Formula  Space group  Functional  Ir-site V<sub>zz</sub> [×10²¹ V/m²]  η<sub>Q</sub>(Ir)  Magnitude of the Ir quadrupole coupling constant [MHz]  Frequency of the uppermost Ir NQR line [MHz]
strontium iridium oxide (Sr<sub>5</sub>Ir<sub>3</sub>O<sub>12</sub>)  P-62m, No. 189  r²SCAN  7.21  0.53  142  74.4